1. Cr2GaC [R-3m], (11-20) surface, 5.7 Å film: SevenNet-0 (machine-learned potential) surface formation energy 2.51 J m⁻²
2. IrCu$_{2}$Al$_{3}$ [#123], neutral iridium on the copper site, pure-element reservoirs, 24-atom supercell: r2SCAN-L (remark: doubtful: it includes the strain energy of another functional's geometry) E$_{form}$ -1.90 eV
3. Mg2CdS2Se [Cmc21], (010) surface, 3.6 Å film: MACE-MPA-0 (machine-learned potential) surface formation energy 0.32 J m⁻²
4. Sr3PtIn3Sn2 [P31m], neutral In vacancy, 27-atom cell: DFT (r2SCAN) mean outward displacement of first-shell atoms from the defect site 0.065 Å, displacement d$_{max}$ of the most displaced host atom 0.282 Å